crystal  symmetry  case  functional  remark  result
ZnCu₂Ti₃  P4/mmm  in the Sc₃Cu₂Zn lattice  DFT (r2SCAN)  -  N(E) within ~0.2 eV of EF 0.722 states/eV per atom; electron spin polarization in an energy window around EF 9.28 %; highest spin moment of any atom 0.830 μ_B
MoTiSi  Ima2  -  AM05  -  N(E) within ~0.2 eV of EF 0.704 states/eV per atom
Au2AgAl  P4/mmm  -  DFT (r2SCAN)  -  N(E) within ~0.2 eV of EF 0.249 states/eV per atom; avg. Fermi velocity vF 11.31 10⁵ m/s; Drude plasma energy ħω_p averaged over directions 7.814 eV; intraband plasma energy for polarisation parallel to the basal plane 8.162 eV; free-carrier plasma energy in the c direction 7.065 eV; product of resistivity and electron mean free path, averaged over directions 10.36 10⁻¹⁶ Ω m²
ScGeSbSe₄  R3m  -  DFT (LDA)  -  N(E) within ~0.2 eV of EF 0.089 states/eV per atom
In₆Ir  P4/mmm  -3% biaxial strain parallel to (001), zero out-of-plane strain  hybrid DFT (HSE06)  -  N(E) within ~0.2 eV of EF 0.401 states/eV per atom; elastic strain energy 21.16 meV/atom; ⟨σ∥⟩ (tension positive) -5.144 GPa
In₄NPAs₂  P3m1  -  MN15-L  -  N(E) within ~0.2 eV of EF 0.085 states/eV per atom
Rh₂Ru  Immm  -  HSE12s  -  N(E) within ~0.2 eV of EF 0.693 states/eV per atom; avg. Fermi velocity vF 6.245 10⁵ m/s
AlNiCu  P4mm  -  vdW-DF-cx  -  N(E) within ~0.2 eV of EF 0.511 states/eV per atom
IrCrTa₂  P4/mmm  -  r2SCAN-L  -  N(E) within ~0.2 eV of EF 0.695 states/eV per atom; avg. Fermi velocity vF 3.757 10⁵ m/s
CGe₅  P3m1  -  DFT-PBEsol  -  N(E) within ~0.2 eV of EF 0.102 states/eV per atom
Zr₄GeC₂S  P-6m2  -  DFT (r2SCAN)  -  N(E) within ~0.2 eV of EF 0.361 states/eV per atom
CsCl-type FeSi  -  external pressure of 6 GPa  DFT (LDA)  -  N(E) within ~0.2 eV of EF 0.359 states/eV per atom; avg. Fermi velocity vF 2.104 10⁵ m/s
Hf₂MgC  P6₃/mmc  in the MgTi₂C lattice  AM05+SOC  -  N(E) within ~0.2 eV of EF 0.729 states/eV per atom
Ga2PN  P4/mmm  -1.2% biaxial strain in the (001) plane  DFT-PBEsol  -  N(E) within ~0.2 eV of EF 0.400 states/eV per atom; avg. Fermi velocity vF 5.581 10⁵ m/s; elastic strain energy 3.506 meV/atom; ⟨σ∥⟩ (tension positive) -3.758 GPa
Mo₂Zr₃TiC₃  P3m1  -  DFT (r2SCAN)  -  N(E) within ~0.2 eV of EF 0.956 states/eV per atom
CuV  Pm-3m  -  DFT-PBEsol  -  N(E) within ~0.2 eV of EF 1.053 states/eV per atom; avg. Fermi velocity vF 2.146 10⁵ m/s
RuBaAs  P4/nmm  -  r2SCAN+SOC  -  N(E) within ~0.2 eV of EF 0.630 states/eV per atom
Ca2PtGaO6  R-3  at 16 GPa  r2SCAN-L  -  N(E) within ~0.2 eV of EF 0.505 states/eV per atom
Cu₅Ge  R32  +2.4% biaxial strain parallel to (0001), zero out-of-plane strain  r2SCAN+D3(BJ)-ATM  -  N(E) within ~0.2 eV of EF 0.294 states/eV per atom; elastic strain energy 14.41 meV/atom; ⟨σ∥⟩ (tension positive) 7.536 GPa
Ta₂CTe₂  R-3m  in the Ta₂CSe₂ lattice  HSE03  -  N(E) within ~0.2 eV of EF 0.170 states/eV per atom
AuTe₂S  Cm  -  optB88-vdW  -  N(E) within ~0.2 eV of EF 0.359 states/eV per atom; avg. Fermi velocity vF 5.823 10⁵ m/s; Drude plasma energy ħω_p averaged over directions 3.777 eV; product of resistivity and electron mean free path, averaged over directions 23.86 10⁻¹⁶ Ω m²
AgRh₂Ru  P4/mmm  -  rev-vdW-DF2  -  N(E) within ~0.2 eV of EF 0.921 states/eV per atom; avg. Fermi velocity vF 4.550 10⁵ m/s
SnCu₄Co  F-43m  -  AM05+SOC  not the ground state  N(E) within ~0.2 eV of EF 0.842 states/eV per atom; largest orbital moment magnitude on any atom 0.194 μ_B
InIr₅  P-62m  -  optB86b-vdW  -  N(E) within ~0.2 eV of EF 0.977 states/eV per atom
Zn₃Sc₂Ge  R-3m  -  AM05  -  N(E) within ~0.2 eV of EF 0.719 states/eV per atom
A15 AuTa₃  -  +0.5% isotropic strain within the (001) plane  TM  -  N(E) within ~0.2 eV of EF 1.474 states/eV per atom; elastic strain energy 1.167 meV/atom; ⟨σ∥⟩ (tension positive) 2.301 GPa
LiIrNb  P-62m  -  DFT (LDA)  doubtful  N(E) within ~0.2 eV of EF 0.789 states/eV per atom
RaNiBr6  R-3m  -  optB86b-vdW  -  N(E) within ~0.2 eV of EF 0.459 states/eV per atom
Nb₂Ba₂Se₂OF₂  I4/mmm  -  DFT (r2SCAN)  doubtful  N(E) within ~0.2 eV of EF 0.423 states/eV per atom
PtMo₂W  Ama2  in the TiMo₂Pt lattice  LDA (VWN)  -  N(E) within ~0.2 eV of EF 0.938 states/eV per atom
Mg₅Pd  P-62m  -  DFT (r2SCAN)  -  N(E) within ~0.2 eV of EF 0.356 states/eV per atom; Drude plasma energy ħω_p averaged over directions 6.753 eV; intraband plasma energy for polarisation parallel to the basal plane 6.749 eV; free-carrier plasma energy in the c direction 6.762 eV; product of resistivity and electron mean free path, averaged over directions 10.70 10⁻¹⁶ Ω m²; (ρλ)_ab 10.54 10⁻¹⁶ Ω m²
CdO  Fm-3m  -2.25% biaxial strain in the (110) plane  optB88-vdW  -  N(E) within ~0.2 eV of EF 0.196 states/eV per atom; avg. Fermi velocity vF 2.165 10⁵ m/s; elastic strain energy 8.794 meV/atom; ⟨σ∥⟩ (tension positive) -4.493 GPa